DFT results

Task: estimate the hybrid DFT (HSE06) result for Hg incorporated on the Si sublattice (HgSi) in 4H-silicon carbide (P63mc, hexagonal) (charge-state-specific ground-state geometry) (remark: not checked against measurements).
Answer: defect relaxation volume in charge state -2 at E_F = E_VBM 12.1 Å³, relaxation volume for q = -2, E_F at the CBM 11.4 Å³, formation energy shift per percent of tensile biaxial (001) strain, q = -2, at E_F = E_V -247 meV/% and dE^f/dε under [100] uniaxial tension, charge state -2, E_F = E_V -98 meV/%

Q: What does DFT (r2SCAN) give for a C–H defect pair (C_O–H_i) in monoclinic hafnium dioxide (charge-state-specific ground-state geometry) (remark: not checked against measurements)?
A: The defect relaxation volume in charge state +3 at E_F = E_VBM is 4.4 Å³, the relaxation volume for q = +3, E_F at the CBM is 7.1 Å³, the formation energy shift per percent of tensile biaxial (001) strain, q = +3, at E_F = E_V is -51 meV/% and the dE^f/dε under [100] uniaxial tension, charge state +3, E_F = E_V is 67 meV/%.